{"formula": "a rearranged form of hydroxylated hexagonal La2O3(0001), with OH, after adsorbing 3.3 HCl per nm²", "case": "1.20 nm² cell", "xc": "r2SCAN+rVV10", "remark": "a rebuilt layer, which a real surface needn't reach; from a provisional projection", "arithmetic mean of the H-O ICOHP over added H atoms bonded to 1 O [eV]": -9.38, "average H–O ICOBI of added H atoms coordinated to 1 O": 0.70}